Formula  Method  Grain boundary segregation free energy [eV]  Strongest segregation energy [eV]  Misfit volume ΔV [Å3]
Si-doped Pd at 400 K  r2SCAN meta-GGA  -1.371  -1.744  -3.550
Mg-doped Ag at 750 K  r2SCAN meta-GGA  -0.078  -0.066  0.629
K-doped Ti at 500 K  r2SCAN meta-GGA  -0.330  -0.727  12.694
Re-doped Au at 400 K  r2SCAN meta-GGA  -0.074  -0.073  -1.558
Nb-doped Ni at 900 K  r2SCAN meta-GGA  -0.601  -0.719  6.875
La-doped Au at 750 K  r2SCAN meta-GGA  -0.936  -1.188  16.958
I-doped Ag at 850 K  r2SCAN meta-GGA  -0.613  -0.850  17.072
Ge-doped Ta at 650 K  r2SCAN meta-GGA  -1.172  -1.900  -3.065